DFT results

formula	case	theory	remark	⁷¹Ga quadrupolar coupling constant C_Q [MHz]
amorphous In-Ga-O with In:Ga = 1:1	Ga atom (bonded to 4 O; 3.26 Å from the defect) at an O vacancy (charge 0; the missing O was bonded to 1 In and 2 Ga; nearest metals Ga at 1.5 Å, In at 1.6 Å, Ga at 2.6 Å, Ga at 3.3 Å and In at 3.4 Å)	LAK on r²SCAN geometries	such values missed their lab check; a learned potential made the glass	16.2